[GGA-PBEsol] single-layer NbOBr2 with the NbOI2-type structure, initialized with a polar distortion and relaxed (remark: not checked against measurements): valence band maximum with respect to the top-surface vacuum level = -5.654 eV, CBM energy referenced to the top-surface vacuum level = -4.854 eV